Calculated properties

polar orthorhombic hafnia (Pca21), Hf-site Y paired with a H interstitial (Y_Hf–H_i), charge +1, spin 1/2, about C1 symmetry, nucleus: O with 3 Hf at 2.08 to 2.18 Å and 1 Y at 3.06 Å, 2.72 Å from the atom with the most spin
functional: HSE06
remark: the electron may be partly the host's own
isotropic ¹⁷O hyperfine coupling a: -7.79 MHz
axial ¹⁷O hyperfine coupling b (A∥ = a + 2b): -8.35 MHz
quadrupole coupling eQVzz/h of ¹⁷O: 0.78 MHz
field-gradient asymmetry η: 0.70
net spin on the atom (in its Voronoi cell): 0.047 electrons
net s spin on the atom (in its PAW sphere): 0.001 electrons